Computed values

rev-vdW-DF2 gives the band of the N-H stretch of hydrogen-bonded NH2 bonded to Si (the higher in wavenumber of 2 such; one mode per cell) at the reacting site after the step N-HfCl(NH2)2* + NH3 → N-Hf(NH2)3* + HCl (earlier: HfCl4 binds at N-H and loses Cl as HCl, then NH3 replaces the grafted group's Cl with NH2, releasing HCl (twice)) on β-Si3N4(0001) with 6.0 NH2 and 6.0 NH per nm² (1.5 nm² cell) (remark: such values missed their lab check in r2SCAN+rVV10; the product may have lower forms) a harmonic wavenumber of 3222 cm-1.
rev-vdW-DF2 predicts that the band of the umbrella of CH3 bonded to Pt (the lower in wavenumber of 2 such; 2 modes per cell) at the reacting site after the step Pt(MeCp)Me3 → C9H15Pt* + H* (Pt(MeCp)Me3 dissociates at a C-H bond of the ring's methyl) on p(2×2)-O on Ru(0001) at a quarter monolayer in hcp hollows (1.0 nm² cell) (remark: such values missed their lab check in r2SCAN+rVV10; the product may have lower forms) has a harmonic wavenumber (intensity-weighted mean) of 1203 cm-1.
DFT (PBEsol) predicts that the band of the umbrella of CH3 bonded to Si (3 modes per cell) at the reacting site after the step O-H* + SiMe3(NMe2) → O-SiMe3* + HNMe2 on α-quartz SiO2(10-10) with 7.6 vicinal silanols per nm² (1.3 nm² cell) (remark: such values missed their lab check in r2SCAN+rVV10; the product may have lower forms) has a harmonic wavenumber (intensity-weighted mean) of 1213 cm-1.
r²SCAN+rVV10 gives the band of the O-H stretch of OH bonded to Hf (one mode per cell) at the reacting site before the step O-H* + Si(nPr)Cl3 → O-Si(nPr)Cl2* + HCl on hydroxylated monoclinic HfO2(-111), with 2.3 terminal OH and 2.3 bridging OH per nm² (1.3 nm² cell) (remark: such values missed their lab check in r2SCAN+rVV10) a harmonic wavenumber of 3809 cm-1, an anharmonic wavenumber (Morse estimate) of 3623 cm-1 and a harmonic wavenumber with D in place of H of 2772 cm-1.